Simulation summary

[r²SCAN+D4] Cu2SiO4 (space group I-42d, no. 122), ε_biax = +1.6% in the (001) plane: density of states within about 0.4 eV of the Fermi energy = 0.416 states/eV per atom, DOS spin polarization near EF = -76.07 %, largest local spin magnetic moment μ_spin = 0.709 Bohr magnetons, strain energy = 0.499 meV/atom, average in-plane stress (σxx + σyy)/2 (tensile > 0) = 0.311 GPa